Calculated properties

Formula & Space group & System & Theory & Remark & Valence band maximum below the vacuum level [eV] & experimental value \\
\hline
rutile SnO2 & - & (100)-oriented surface, thickness t = 7.1 Å & HSEsol & - & 9.14 & SnO2 (P42/mnm): ionisation energy = 8.6 eV \\
rosiaite-type CaSb2O6 & - & (11-20)-oriented surface, thickness t = 5.3 Å & HSE06@PBE & - & 8.65 & - \\
ordered Hg0.5Zn0.5O & Cmmm & (110)-oriented surface, thickness t = 18.3 Å & PBE & - & 5.70 & - \\
Hg2Zn3S4Se & R3m & (11-20) surface, 7.9 Å film & PBE & - & 5.96 & - \\
In2GaSb2Bi & Imm2 & (010)-oriented surface, thickness t = 9.2 Å & PBEsol & - & 4.32 & - \\
ordered Na0.5Li0.5H2N & Fdd2 & (010)-oriented surface, thickness t = 10.5 Å & PBE & - & 3.86 & - \\
ordered Ge0.5Si0.5O2 & P2_1/c & (001)-oriented surface, thickness t = 9.3 Å & r2SCAN & - & 7.56 & - \\
B4N3P & R-3m & ultrathin sheet, 5-layer stack & LDA & doubtful & 6.05 & - \\
CsNC & Amm2 & (010)-oriented surface, thickness t = 8.6 Å & r²SCAN+D4 & - & 5.97 & - \\
Al4SiO8 & C2/m & (001) surface, 14.8 Å film & RPBE & - & 6.40 & - \\
SnGe2C3 & Imm2 & (010)-oriented surface, hydrogen-terminated film, 20.0 Å thick & PBE & - & 4.23 & - \\
KLaTi2O6 & I-42m & (100)-oriented surface, thickness t = 8.2 Å & LDA & - & 6.50 & - \\